First-principles data

LiTcF5 (space group C2/c); r2SCAN meta-GGA; me*[001] 0.58 m0; me*[010] 50 m0
CuMnFeO4 (space group P4122); r2SCAN+U; in-plane (ab) electron effective mass 4.5 m0; me*[001] 0.98 m0
langasite-type Ba₃Zn₃(TeO₆)(PO₄)₂; r2SCAN meta-GGA; in-plane (ab) electron effective mass 0.53 m0; me*[001] 0.56 m0
KSrCoBr₅ (space group C2/c); r2SCAN+U+rVV10; conduction-band effective mass at 9° from the c axis 30 m0; conduction-band effective mass 9° off the bc-plane normal 43 m0